* LuIn₃ [Pm3̄m, #221]: SCAN (remark: doubtful: it includes the strain energy of another functional's geometry) enthalpy of formation -0.48 eV per atom